one O2 molecule on free-standing graphene with a V_2 defect whose 4 edge carbons are exchanged for N (in its physisorption well) was studied in r²SCAN+rVV10 (remark: the molecule can also react with the sheet), where its O-O bond length in the molecule equals 1.223 Å, its maximum atomic displacement in the sheet equals 0.02 Å and its total spin magnetic moment equals 2 μ_B.